Crystal	System	Theory	Remark	Result
wurtzite-structure Ga0.75Sc0.25N with 12.5% of its cation sites occupied by Gd	fully relaxed Ga30Sc12Gd6N48 supercell, one special quasi-random structure	PBEsol	not checked against measurements	longitudinal sound velocity v33^D 6.23 km/s
aqueous cleavage of the Si-N bond of Si(OPO(OH)2)(OH)2-NHSiH3 (a cluster model of nitride in phosphoric acid) by HF2⁻	1 M etchant, 3 more waters treated explicitly, associative channel, distinct from the lowest-lying path found	r2SCAN-D4/SMD//B3LYP-D4	this method missed its lab check; ωB97M-V's Si-N barriers are far below those from measured etch rates	Gibbs free energy of activation ΔG‡ at 25 °C for the greatest climb from the reactants or any previously reached minimum 30.5 kJ mol⁻¹
SiF2 on Si/Ti-terminated Ti5Si3(0001)	-	detailed balance with unit sticking on optB88-vdW//rev-vdW-DF2	the same calculation in rev-vdW-DF2 missed its lab check on binding energies; the program warned about an electronic state	log10 of the thermal desorption rate constant k_des in s⁻¹ at 200 °C -10.0; log10 of the thermal desorption rate constant k_des in s⁻¹ at 300 °C -5.2; log10 of the thermal desorption rate constant k_des in s⁻¹ at 400 °C -1.9
amorphous Al2O3 between Mo(110) electrodes with 6.2 more O per nm²	Mo atom (bonded to 1 O at 2.08 Å and 8 Mo at 2.56 to 3.20 Å; in the electrode's outer plane) in a stack	LAK ΔSCF on r2SCAN geometries	atoms' shifts narrowly missed their lab check; one small model of the interface; the stack has a lower, rebuilt form	Mo 3d5/2 binding energy relative to the Fermi level, calibrated to one measured line 228.11 eV; relative Mo 3d binding energy (mean line inside the electrode set to zero) -0.01 eV
Si(111), with one H on each top Si atom	etch step (*Si)3SiH + I(g) → (*Si)3Si• + HI(g) (I• taking H), 1.15 nm² cell	transition-state theory on HSE06-D3(BJ)//r2SCAN+rVV10	this method missed its lab check on barriers; semilocal DFT tends to lower or remove radicals' barriers; the products lie above the transition state; the saddle may be that of another motion	common logarithm of the rate coefficient in s⁻¹ for crossing the barrier from the adsorbed state at 25 °C 8.4; common logarithm of the rate coefficient in s⁻¹ for crossing the barrier from the adsorbed state at 250 °C 10.9; common logarithm of the rate coefficient in s⁻¹ for crossing the barrier from the adsorbed state at 600 °C 12.3
an O vacancy holding two H in amorphous In-Ga-Zn oxide (In:Ga:Zn = 3:1:1)	mean over sites	HSE06 (relaxed in HSE06)	a learned potential made the glass; not checked against measurements	lowest barrier for a single H hop between metal atoms, charge state 0 0.62 eV; lowest energy barrier for converting two metal-bonded hydrogen atoms into one metal-bonded hydrogen and a hydroxyl group in a single hop (charge state 0) 1.33 eV
gaseous BiI	name: bismuth monoiodide	PBE0-D3(BJ)//ωB97X-D3(BJ)	not checked against measurements; a ground state's spin is unsure	EA_ad 1.74 eV
initially bare diamond(100), with symmetric dimers (2×1), after adsorbing 7.9 F per nm²	removal of one surface atom as CF(g), 1.01 nm² cell	HSE06//r2SCAN+rVV10	not checked against measurements; an upper bound; r2SCAN+rVV10's magnetism here may be an artefact	energy of removal at the most favourable site found, using surface ligands where any are needed 8.67 eV